| crystal | system | method | remark | H<sub>rel</sub> (298 K, separated reactants as zero) [kJ mol⁻¹] |
|---|---|---|---|---|
| intermediate in the gas-phase ligand-exchange reaction Nb(CH<sub>3</sub>O)<sub>5</sub> + SiH<sub>2</sub>Cl<sub>2</sub> → Nb(CH<sub>3</sub>O)<sub>4</sub>Cl + SiH<sub>2</sub>ClOCH<sub>3</sub> | spin multiplicity 1, containing both the breaking and the forming bonds | ωB97M-V//ωB97X-D3(BJ) | not checked against measurements | -42.0 |